- Cu-Au-In compound CuAu6In2 (space group P42/mnm), (100) surface plane: r²SCAN surface formation energy 0.85 J m⁻²
- nickel iridium silicide Ni3IrSi4 (space group P21/m), (011) surface plane, no spin: RPBE surface formation energy 1.53 J m⁻²
- post-perovskite Fe2O3 (023) (space group Cmcm): r2SCAN+U+rVV10 (remark: may be polar) surface formation energy 1.42 J m⁻² [observed: Fe2O3 (R-3c): mean surface energy = 1.357 J/m²]
- K2WO4 (space group Pnma), (010) surface: r2SCAN+rVV10 (remark: perhaps lowered by a distortion) surface formation energy 0.36 J m⁻²